Computed values

## tungsten diphosphide (WP$_2$) in No. 36, Au replacing W (AuW), 25% Au
r²SCAN results
unit cell dimension a: 3.223 angstrom
cell length b: 11.40 angstrom
lattice parameter c: 5.130 angstrom
⟨d$_{NN}$⟩ (dopant site, 7-fold coordination): 2.633 angstrom
atomic volume change ΔΩ/Ω$_0$: 6.213 %